PBE with harmonic transition-state theory and trapping run on H in Rh containing 10000 ppm In at 141 °C and +1.2 GPa (remark: positive pressure is hydrostatic tension) finished: log₁₀ of the effective diffusivity D_eff in m²/s = -12.14, log10 of the permeability P in mol m^-1 s^-1 Pa^-0.5 = -14.88